Crystal; Space group; Functional; Remark; E_mix (ref. NbAu6Ni and NbAu6Zn, both P4/mmm) [meV atom⁻¹]
NiZnAu12Nb2; I4/mmm; MS-B86bl; doubtful: it includes the strain energy of another functional's geometry; -3.407